{"compound": "MgAu3", "space_group": "I4/mmm, No. 139", "system": "lattice parameters set to TiAu3 values", "method": "HISS", "density of states within about 0.2 eV of the Fermi level [states/eV per atom]": 0.230, "mean Fermi velocity [10⁵ m/s]": 15.58}